Relaxed structures from a DFT study of a neutral Al atom on Si's site in clean Si(001)-2×1, strained by +3.0% in its plane

They can include metastable forms and reference structures, such as a clean host or a free molecule. Learned potentials proposed many of the starting structures, and made any amorphous part.

A slab (AlH32Si223, net moment 3 μB), relaxed in r2SCAN+rVV10 with the first 64 atoms held:
256
Lattice="15.836 0 0 0 15.836 0 0 0 30" pbc="T T F"
H 1.154 1.98 6
H 2.805 1.98 6
H 5.113 1.98 6
H 6.764 1.98 6
H 9.072 1.98 6
H 10.723 1.98 6
H 13.031 1.98 6
H 14.682 1.98 6
H 1.154 5.939 6
H 2.805 5.939 6
H 5.113 5.939 6
H 6.764 5.939 6
H 9.072 5.939 6
H 10.723 5.939 6
H 13.031 5.939 6
H 14.682 5.939 6
H 1.154 9.898 6
H 2.805 9.898 6
H 5.113 9.898 6
H 6.764 9.898 6
H 9.072 9.898 6
H 10.723 9.898 6
H 13.031 9.898 6
H 14.682 9.898 6
H 1.154 13.857 6
H 2.805 13.857 6
H 5.113 13.857 6
H 6.764 13.857 6
H 9.072 13.857 6
H 10.723 13.857 6
H 13.031 13.857 6
H 14.682 13.857 6
Si 0 1.98 6.942
Si 3.959 1.98 6.942
Si 7.918 1.98 6.942
Si 11.877 1.98 6.942
Si 0 5.939 6.942
Si 3.959 5.939 6.942
Si 7.918 5.939 6.942
Si 11.877 5.939 6.942
Si 0 9.898 6.942
Si 3.959 9.898 6.942
Si 7.918 9.898 6.942
Si 11.877 9.898 6.942
Si 0 13.857 6.942
Si 3.959 13.857 6.942
Si 7.918 13.857 6.942
Si 11.877 13.857 6.942
Si 0 0 8.273
Si 3.959 0 8.273
Si 7.918 0 8.273
Si 11.877 0 8.273
Si 0 3.959 8.273
Si 3.959 3.959 8.273
Si 7.918 3.959 8.273
Si 11.877 3.959 8.273
Si 0 7.918 8.273
Si 3.959 7.918 8.273
Si 7.918 7.918 8.273
Si 11.877 7.918 8.273
Si 0 11.877 8.273
Si 3.959 11.877 8.273
Si 7.918 11.877 8.273
Si 11.877 11.877 8.273
Si 1.979 0 9.598
Si 5.938 0.001 9.604
Si 9.897 0 9.598
Si 13.856 0.001 9.603
Si 1.98 3.959 9.598
Si 5.939 3.959 9.604
Si 9.898 3.959 9.597
Si 13.857 3.959 9.604
Si 1.979 7.918 9.598
Si 5.938 7.918 9.604
Si 9.897 7.918 9.598
Si 13.856 7.918 9.604
Si 1.98 11.877 9.598
Si 5.939 11.877 9.604
Si 9.898 11.877 9.598
Si 13.857 11.876 9.603
Si 1.98 1.98 10.924
Si 5.939 1.98 10.934
Si 9.897 1.98 10.923
Si 13.856 1.98 10.935
Si 1.98 5.939 10.924
Si 5.939 5.938 10.935
Si 9.897 5.939 10.923
Si 13.856 5.938 10.935
Si 1.98 9.897 10.924
Si 5.938 9.897 10.934
Si 9.897 9.898 10.923
Si 13.857 9.897 10.935
Si 1.979 13.857 10.923
Si 5.938 13.856 10.933
Si 9.898 13.856 10.923
Si 13.857 13.857 10.93
Si 0.007 1.98 12.258
Si 3.953 1.981 12.257
Si 7.925 1.98 12.257
Si 11.869 1.98 12.257
Si 0.007 5.938 12.257
Si 3.953 5.939 12.258
Si 7.925 5.938 12.257
Si 11.869 5.939 12.256
Si 0.007 9.896 12.258
Si 3.953 9.897 12.257
Si 7.924 9.896 12.257
Si 11.87 9.897 12.257
Si 0.004 13.856 12.254
Si 3.953 13.857 12.256
Si 7.924 13.856 12.256
Si 11.873 13.857 12.253
Si 3.954 0 13.584
Si 7.93 -0.001 13.583
Si 11.871 -0.001 13.582
Si 0.009 3.96 13.587
Si 3.948 3.96 13.587
Si 7.924 3.959 13.587
Si 11.863 3.96 13.585
Si 0.012 7.917 13.587
Si 3.953 7.918 13.587
Si 7.929 7.917 13.586
Si 11.868 7.917 13.587
Si 0.007 11.878 13.582
Si 3.947 11.878 13.584
Si 7.923 11.877 13.584
Si 11.869 11.879 13.582
Si 0.01 15.834 13.583
Si 5.944 0.001 14.892
Si 13.858 0.002 14.892
Si 1.978 3.961 14.939
Si 5.935 3.961 14.894
Si 9.893 3.961 14.938
Si 13.852 3.961 14.889
Si 1.984 7.916 14.937
Si 5.944 7.916 14.894
Si 9.898 7.917 14.938
Si 13.858 7.917 14.892
Si 1.975 11.88 14.931
Si 5.933 11.876 14.893
Si 9.897 11.879 14.927
Si 13.855 11.875 14.892
Si 1.981 15.834 14.929
Si 9.902 15.833 14.93
Si 5.939 1.981 16.211
Si 13.856 1.985 16.211
Si 5.938 5.938 16.217
Si 13.855 5.937 16.211
Si 5.937 9.896 16.212
Si 13.857 9.894 16.213
Si 5.938 13.857 16.211
Si 13.859 13.856 16.207
Si 1.977 1.973 16.267
Si 9.9 1.974 16.267
Si 1.986 5.94 16.281
Si 9.89 5.938 16.282
Si 1.978 9.902 16.266
Si 9.9 9.905 16.265
Si 1.985 13.859 16.271
Si 9.894 13.854 16.269
Si 3.986 1.977 17.563
Si 7.893 1.978 17.562
Si 11.909 1.984 17.569
Si 15.803 1.984 17.568
Si 3.999 5.94 17.584
Si 7.878 5.939 17.585
Si 11.908 5.938 17.571
Si 15.801 5.939 17.568
Si 3.984 9.895 17.563
Si 7.893 9.901 17.561
Si 11.907 9.896 17.569
Si 15.806 9.892 17.569
Si 3.996 13.86 17.575
Si 7.883 13.851 17.573
Si 11.908 13.852 17.561
Si 15.808 13.861 17.563
Si 3.991 0.008 18.906
Si 7.853 -0.002 18.892
Si 15.78 0.005 18.893
Si 4.025 3.944 18.893
Si 7.878 3.943 18.903
Si 11.935 3.963 18.906
Si 15.818 3.963 18.897
Si 3.994 7.93 18.905
Si 7.843 7.938 18.894
Si 11.899 7.916 18.901
Si 15.781 7.91 18.905
Si 4.023 11.874 18.891
Si 7.881 11.872 18.907
Si 11.938 11.877 18.896
Si 15.815 11.88 18.881
Si 11.909 15.831 18.883
Si 1.959 0.009 20.133
Si 9.88 -0.001 20.102
Si 2.009 3.975 20.13
Si 9.911 3.971 20.139
Si 1.963 7.906 20.141
Si 9.864 7.903 20.123
Si 2.004 11.874 20.108
Si 9.917 11.869 20.131
Si 5.952 3.926 20.318
Si 13.886 3.959 20.32
Si 13.832 7.924 20.325
Si 5.92 7.96 20.323
Si 5.95 11.88 20.344
Si 13.89 11.884 20.308
Si 5.924 15.823 20.342
Si 13.834 15.825 20.313
Si 1.961 2.004 21.421
Si 9.92 1.966 21.402
Si 1.972 9.901 21.4
Si 9.91 9.874 21.419
Si 1.979 13.851 21.397
Si 9.911 13.868 21.405
Si 1.961 5.927 21.469
Si 9.911 5.949 21.465
Si 5.936 1.971 21.682
Si 13.868 1.967 21.672
Al 5.927 5.944 21.745
Si 13.868 5.939 21.689
Si 5.897 9.906 21.707
Si 13.887 9.919 21.679
Si 13.886 13.849 21.69
Si 5.904 13.85 21.704
Si 0.085 1.869 22.901
Si 3.854 2.004 22.914
Si 8.035 1.976 22.892
Si 11.803 2.068 22.885
Si 11.816 5.836 22.911
Si 0.074 6.047 22.923
Si 0.114 9.821 22.905
Si 8.009 9.852 22.906
Si 3.8 9.978 22.935
Si 11.814 10.003 22.884
Si 3.818 13.752 22.922
Si 11.796 13.76 22.889
Si 0.13 13.944 22.907
Si 8.009 13.889 22.885
Si 3.811 5.94 23.007
Si 8.054 5.974 23.003
Si 0.995 11.879 23.606
Si 8.97 11.872 23.594
Si 2.923 15.809 23.606
Si 11.045 15.833 23.642
Si 0.725 3.948 23.724
Si 9.044 3.973 23.651
Si 2.845 7.947 23.673
Si 11.106 7.932 23.665
Si 8.764 0.008 23.956
Si 3.047 3.956 24.003
Si 8.837 7.934 24.007
Si 11.191 11.878 24.215
Si 11.268 3.937 24.254
Si 0.612 7.946 24.297
Si 3.216 11.873 24.274
Si 0.694 15.829 24.271

A slab (AlH32Si223, net moment 3 μB), relaxed in r2SCAN+rVV10 with the first 64 atoms held:
256
Lattice="15.836 0 0 0 15.836 0 0 0 30" pbc="T T F"
H 1.154 1.98 6
H 2.805 1.98 6
H 5.113 1.98 6
H 6.764 1.98 6
H 9.072 1.98 6
H 10.723 1.98 6
H 13.031 1.98 6
H 14.682 1.98 6
H 1.154 5.939 6
H 2.805 5.939 6
H 5.113 5.939 6
H 6.764 5.939 6
H 9.072 5.939 6
H 10.723 5.939 6
H 13.031 5.939 6
H 14.682 5.939 6
H 1.154 9.898 6
H 2.805 9.898 6
H 5.113 9.898 6
H 6.764 9.898 6
H 9.072 9.898 6
H 10.723 9.898 6
H 13.031 9.898 6
H 14.682 9.898 6
H 1.154 13.857 6
H 2.805 13.857 6
H 5.113 13.857 6
H 6.764 13.857 6
H 9.072 13.857 6
H 10.723 13.857 6
H 13.031 13.857 6
H 14.682 13.857 6
Si 0 1.98 6.942
Si 3.959 1.98 6.942
Si 7.918 1.98 6.942
Si 11.877 1.98 6.942
Si 0 5.939 6.942
Si 3.959 5.939 6.942
Si 7.918 5.939 6.942
Si 11.877 5.939 6.942
Si 0 9.898 6.942
Si 3.959 9.898 6.942
Si 7.918 9.898 6.942
Si 11.877 9.898 6.942
Si 0 13.857 6.942
Si 3.959 13.857 6.942
Si 7.918 13.857 6.942
Si 11.877 13.857 6.942
Si 0 0 8.273
Si 3.959 0 8.273
Si 7.918 0 8.273
Si 11.877 0 8.273
Si 0 3.959 8.273
Si 3.959 3.959 8.273
Si 7.918 3.959 8.273
Si 11.877 3.959 8.273
Si 0 7.918 8.273
Si 3.959 7.918 8.273
Si 7.918 7.918 8.273
Si 11.877 7.918 8.273
Si 0 11.877 8.273
Si 3.959 11.877 8.273
Si 7.918 11.877 8.273
Si 11.877 11.877 8.273
Si 1.98 0 9.597
Si 5.939 0 9.605
Si 9.898 0 9.598
Si 13.857 0 9.605
Si 1.979 3.959 9.597
Si 5.938 3.959 9.604
Si 9.897 3.959 9.597
Si 13.856 3.959 9.604
Si 1.98 7.918 9.596
Si 5.939 7.918 9.604
Si 9.898 7.918 9.597
Si 13.857 7.918 9.604
Si 1.979 11.876 9.596
Si 5.939 11.877 9.604
Si 9.897 11.877 9.597
Si 13.856 11.877 9.604
Si 1.98 1.98 10.921
Si 5.938 1.98 10.935
Si 9.897 1.98 10.923
Si 13.857 1.98 10.935
Si 1.98 5.939 10.921
Si 5.938 5.939 10.935
Si 9.897 5.938 10.923
Si 13.857 5.939 10.935
Si 1.979 9.897 10.92
Si 5.939 9.897 10.935
Si 9.898 9.897 10.922
Si 13.856 9.898 10.935
Si 1.979 13.855 10.921
Si 5.939 13.856 10.936
Si 9.898 13.856 10.922
Si 13.856 13.856 10.936
Si 0.009 1.98 12.256
Si 3.951 1.981 12.256
Si 7.925 1.98 12.257
Si 11.87 1.981 12.257
Si 0.009 5.939 12.256
Si 3.951 5.94 12.256
Si 7.925 5.939 12.258
Si 11.87 5.939 12.258
Si 0.008 9.897 12.255
Si 3.95 9.897 12.254
Si 7.926 9.896 12.256
Si 11.869 9.897 12.256
Si 0.009 13.856 12.256
Si 3.95 13.854 12.256
Si 7.927 13.855 12.258
Si 11.868 13.856 12.258
Si 0.01 0.001 13.583
Si 3.942 -0.001 13.581
Si 7.926 0 13.585
Si 11.863 0.001 13.584
Si 0.014 3.96 13.584
Si 3.95 3.961 13.585
Si 7.929 3.96 13.586
Si 11.87 3.96 13.587
Si 0.009 7.919 13.585
Si 3.946 7.92 13.584
Si 7.927 7.918 13.586
Si 11.863 7.919 13.585
Si 0.014 11.876 13.583
Si 3.952 11.874 13.586
Si 7.933 11.874 13.585
Si 11.868 11.876 13.586
Si 1.976 0.003 14.939
Si 9.895 0.004 14.939
Si 13.855 0.002 14.884
Si 1.982 3.962 14.939
Si 5.938 3.96 14.891
Si 9.899 3.961 14.937
Si 13.864 3.961 14.89
Si 1.977 7.922 14.938
Si 5.934 7.918 14.888
Si 9.895 7.917 14.94
Si 13.853 7.918 14.887
Si 1.983 11.877 14.937
Si 5.944 11.869 14.889
Si 9.901 11.871 14.941
Si 13.862 11.875 14.887
Si 5.93 15.831 14.881
Si 5.929 1.972 16.198
Si 13.856 1.979 16.204
Si 5.938 5.944 16.209
Si 13.855 5.942 16.207
Si 5.948 9.891 16.213
Si 13.858 9.896 16.207
Si 5.936 13.851 16.198
Si 13.862 13.858 16.198
Si 1.977 1.984 16.28
Si 9.895 1.985 16.279
Si 1.978 5.943 16.277
Si 9.896 5.938 16.279
Si 1.982 9.9 16.279
Si 9.9 9.892 16.286
Si 1.981 13.857 16.276
Si 9.898 13.856 16.272
Si 3.995 1.98 17.573
Si 7.865 1.978 17.557
Si 11.917 1.993 17.567
Si 15.794 1.985 17.571
Si 3.994 5.945 17.571
Si 7.878 5.94 17.572
Si 11.914 5.935 17.57
Si 15.798 5.95 17.569
Si 4.003 9.901 17.57
Si 7.887 9.878 17.588
Si 11.921 9.888 17.576
Si 15.798 9.904 17.57
Si 7.876 13.849 17.558
Si 3.999 13.854 17.568
Si 11.921 13.858 17.557
Si 15.8 13.861 17.568
Si 11.944 0.006 18.877
Si 15.805 0.002 18.899
Si 3.986 3.965 18.898
Si 7.838 3.955 18.881
Si 11.889 3.965 18.908
Si 15.756 3.971 18.893
Si 4.027 7.927 18.901
Si 7.916 7.897 18.932
Si 11.939 7.903 18.906
Si 15.807 7.93 18.904
Si 4.002 11.879 18.9
Si 7.855 11.872 18.891
Si 11.922 11.88 18.885
Si 15.774 11.884 18.898
Si 4.02 15.831 18.899
Si 7.875 15.83 18.876
Si 2 0.001 20.128
Si 9.84 3.941 20.099
Si 1.946 3.961 20.099
Si 2.004 7.931 20.126
Si 1.965 11.881 20.111
Si 9.889 11.874 20.093
Si 9.913 15.799 20.077
Si 9.949 7.875 20.168
Si 5.961 0.001 20.328
Si 13.872 0.016 20.322
Si 5.914 3.968 20.337
Si 13.826 3.978 20.344
Si 5.964 7.922 20.337
Si 13.878 7.919 20.335
Si 5.928 11.881 20.34
Si 13.838 11.887 20.337
Si 9.894 1.946 21.314
Si 1.97 1.992 21.4
Si 1.972 5.938 21.384
Si 2.001 9.921 21.42
Si 9.915 9.899 21.357
Si 1.997 13.843 21.415
Si 9.903 13.843 21.39
Al 9.886 5.844 21.637
Si 5.912 1.986 21.696
Si 13.862 1.993 21.7
Si 5.85 5.952 21.722
Si 13.926 5.956 21.738
Si 5.96 9.897 21.709
Si 13.834 9.899 21.701
Si 5.956 13.865 21.711
Si 13.831 13.88 21.698
Si 8.033 2.039 22.843
Si 11.727 1.953 22.819
Si 3.825 1.899 22.912
Si 0.117 2.092 22.917
Si 0.166 5.84 22.919
Si 3.783 6.036 22.914
Si 3.87 9.811 22.914
Si 11.742 9.839 22.908
Si 0.09 9.913 22.892
Si 8.08 9.971 22.862
Si 8.054 13.762 22.908
Si 0.089 13.86 22.887
Si 3.863 13.958 22.909
Si 11.747 14 22.914
Si 11.993 6.109 23.138
Si 7.758 5.974 23.156
Si 1.022 0.043 23.608
Si 8.945 0.009 23.612
Si 2.937 3.958 23.612
Si 1.039 7.901 23.616
Si 10.884 11.912 23.615
Si 11.078 4.095 23.652
Si 8.876 7.888 23.678
Si 3.17 11.885 23.726
Si 8.751 4.03 23.92
Si 0.826 11.887 23.963
Si 11.165 0.084 24.227
Si 8.659 11.858 24.229
Si 3.249 0.009 24.259
Si 0.717 3.96 24.286
Si 3.259 7.93 24.277
Si 11.162 7.978 24.315

A slab (AlH32Si223, net moment 1 μB), relaxed in r2SCAN+rVV10 with the first 64 atoms held:
256
Lattice="15.836 0 0 0 15.836 0 0 0 30" pbc="T T F"
H 1.154 1.98 6
H 2.805 1.98 6
H 5.113 1.98 6
H 6.764 1.98 6
H 9.072 1.98 6
H 10.723 1.98 6
H 13.031 1.98 6
H 14.682 1.98 6
H 1.154 5.939 6
H 2.805 5.939 6
H 5.113 5.939 6
H 6.764 5.939 6
H 9.072 5.939 6
H 10.723 5.939 6
H 13.031 5.939 6
H 14.682 5.939 6
H 1.154 9.898 6
H 2.805 9.898 6
H 5.113 9.898 6
H 6.764 9.898 6
H 9.072 9.898 6
H 10.723 9.898 6
H 13.031 9.898 6
H 14.682 9.898 6
H 1.154 13.857 6
H 2.805 13.857 6
H 5.113 13.857 6
H 6.764 13.857 6
H 9.072 13.857 6
H 10.723 13.857 6
H 13.031 13.857 6
H 14.682 13.857 6
Si 0 1.98 6.942
Si 3.959 1.98 6.942
Si 7.918 1.98 6.942
Si 11.877 1.98 6.942
Si 0 5.939 6.942
Si 3.959 5.939 6.942
Si 7.918 5.939 6.942
Si 11.877 5.939 6.942
Si 0 9.898 6.942
Si 3.959 9.898 6.942
Si 7.918 9.898 6.942
Si 11.877 9.898 6.942
Si 0 13.857 6.942
Si 3.959 13.857 6.942
Si 7.918 13.857 6.942
Si 11.877 13.857 6.942
Si 0 0 8.273
Si 3.959 0 8.273
Si 7.918 0 8.273
Si 11.877 0 8.273
Si 0 3.959 8.273
Si 3.959 3.959 8.273
Si 7.918 3.959 8.273
Si 11.877 3.959 8.273
Si 0 7.918 8.273
Si 3.959 7.918 8.273
Si 7.918 7.918 8.273
Si 11.877 7.918 8.273
Si 0 11.877 8.273
Si 3.959 11.877 8.273
Si 7.918 11.877 8.273
Si 11.877 11.877 8.273
Si 1.979 0 9.597
Si 5.938 0 9.605
Si 9.897 0 9.598
Si 13.856 0 9.605
Si 1.98 3.959 9.597
Si 5.939 3.959 9.604
Si 9.898 3.959 9.597
Si 13.857 3.959 9.604
Si 1.979 7.918 9.596
Si 5.938 7.918 9.604
Si 9.897 7.918 9.597
Si 13.856 7.918 9.604
Si 1.98 11.876 9.596
Si 5.939 11.877 9.604
Si 9.898 11.877 9.597
Si 13.857 11.877 9.604
Si 1.979 1.98 10.921
Si 5.938 1.98 10.935
Si 9.898 1.98 10.923
Si 13.857 1.98 10.935
Si 1.979 5.939 10.921
Si 5.938 5.939 10.935
Si 9.898 5.938 10.923
Si 13.857 5.939 10.935
Si 1.98 9.897 10.92
Si 5.939 9.897 10.935
Si 9.897 9.897 10.922
Si 13.856 9.897 10.935
Si 1.98 13.855 10.921
Si 5.939 13.856 10.936
Si 9.898 13.856 10.922
Si 13.856 13.856 10.936
Si 0.008 1.98 12.256
Si 3.95 1.981 12.256
Si 7.925 1.981 12.257
Si 11.87 1.981 12.257
Si 0.008 5.939 12.256
Si 3.95 5.94 12.256
Si 7.925 5.938 12.258
Si 11.87 5.939 12.258
Si 0.009 9.897 12.254
Si 3.951 9.897 12.255
Si 7.926 9.897 12.256
Si 11.869 9.897 12.256
Si 0.009 13.853 12.256
Si 3.95 13.857 12.256
Si 7.927 13.855 12.258
Si 11.868 13.856 12.258
Si 3.949 0.001 13.583
Si 7.932 0 13.584
Si 11.869 0.001 13.585
Si 0.009 3.961 13.585
Si 3.945 3.961 13.584
Si 7.925 3.96 13.588
Si 11.866 3.96 13.587
Si 0.013 7.919 13.584
Si 3.95 7.919 13.585
Si 7.932 7.918 13.585
Si 11.868 7.919 13.587
Si 0.007 11.873 13.586
Si 3.945 11.876 13.583
Si 7.927 11.875 13.586
Si 11.862 11.875 13.585
Si 0.017 15.834 13.581
Si 1.982 0.003 14.939
Si 5.94 0.002 14.884
Si 9.9 0.004 14.939
Si 1.977 3.962 14.938
Si 5.931 3.961 14.89
Si 9.896 3.961 14.938
Si 13.857 3.961 14.891
Si 1.982 7.922 14.937
Si 5.942 7.918 14.888
Si 9.9 7.917 14.94
Si 13.861 7.918 14.888
Si 1.976 11.877 14.937
Si 5.933 11.875 14.887
Si 9.894 11.871 14.941
Si 13.851 11.869 14.89
Si 13.865 15.831 14.881
Si 5.938 1.979 16.203
Si 13.866 1.972 16.198
Si 5.94 5.941 16.208
Si 13.857 5.944 16.209
Si 5.938 9.896 16.207
Si 13.848 9.891 16.214
Si 5.933 13.857 16.198
Si 13.859 13.851 16.198
Si 1.982 1.984 16.279
Si 9.9 1.985 16.279
Si 1.981 5.943 16.277
Si 9.899 5.938 16.279
Si 1.978 9.901 16.279
Si 9.895 9.892 16.286
Si 1.978 13.857 16.276
Si 9.897 13.856 16.272
Si 4 1.984 17.571
Si 7.877 1.993 17.567
Si 11.929 1.978 17.558
Si 15.801 1.981 17.572
Si 3.996 5.949 17.57
Si 7.881 5.935 17.571
Si 11.916 5.939 17.572
Si 15.802 5.945 17.571
Si 3.997 9.903 17.57
Si 7.875 9.888 17.577
Si 11.908 9.878 17.589
Si 15.793 9.902 17.569
Si 11.919 13.848 17.558
Si 3.995 13.861 17.568
Si 7.874 13.858 17.557
Si 15.796 13.855 17.567
Si 3.99 0.002 18.899
Si 7.851 0.006 18.876
Si 4.038 3.97 18.893
Si 7.906 3.965 18.909
Si 11.956 3.955 18.882
Si 15.809 3.965 18.898
Si 3.989 7.93 18.904
Si 7.857 7.903 18.907
Si 11.88 7.896 18.933
Si 15.77 7.927 18.9
Si 4.021 11.884 18.898
Si 7.874 11.88 18.886
Si 11.939 11.872 18.892
Si 15.794 11.879 18.9
Si 11.92 15.83 18.876
Si 15.775 15.832 18.899
Si 1.959 0.001 20.128
Si 9.954 3.94 20.1
Si 2.012 3.962 20.101
Si 1.956 7.931 20.125
Si 1.994 11.88 20.112
Si 9.906 11.873 20.094
Si 9.882 15.799 20.077
Si 9.847 7.873 20.17
Si 5.923 0.016 20.321
Si 13.834 0.002 20.327
Si 5.969 3.978 20.343
Si 13.881 3.969 20.336
Si 5.917 7.92 20.335
Si 13.832 7.922 20.337
Si 5.958 11.888 20.337
Si 13.867 11.882 20.34
Si 9.901 1.944 21.314
Si 1.988 1.991 21.401
Si 1.987 5.938 21.384
Si 1.96 9.92 21.42
Si 9.882 9.897 21.359
Si 1.962 13.843 21.415
Si 9.89 13.844 21.389
Al 9.908 5.842 21.639
Si 5.935 1.992 21.699
Si 13.881 1.987 21.696
Si 5.869 5.956 21.737
Si 13.946 5.952 21.72
Si 5.962 9.9 21.701
Si 13.835 9.898 21.709
Si 5.964 13.881 21.697
Si 13.838 13.867 21.71
Si 8.068 1.952 22.818
Si 11.762 2.041 22.844
Si 0.131 1.9 22.912
Si 3.844 2.089 22.914
Si 3.794 5.842 22.918
Si 0.176 6.034 22.913
Si 0.088 9.814 22.911
Si 8.053 9.841 22.908
Si 3.87 9.916 22.893
Si 11.718 9.972 22.864
Si 11.74 13.767 22.905
Si 3.87 13.858 22.887
Si 0.093 13.959 22.909
Si 8.048 14 22.914
Si 7.8 6.107 23.138
Si 12.039 5.976 23.156
Si 2.938 0.041 23.607
Si 10.849 0.014 23.612
Si 1.019 3.958 23.609
Si 8.717 4.094 23.649
Si 2.927 7.903 23.616
Si 8.909 11.913 23.617
Si 10.929 7.891 23.686
Si 0.792 11.887 23.719
Si 11.043 4.034 23.918
Si 3.133 11.888 23.968
Si 8.628 0.085 24.23
Si 11.134 11.863 24.223
Si 0.711 0.009 24.258
Si 3.239 3.959 24.277
Si 0.704 7.931 24.264
Si 8.638 7.976 24.305
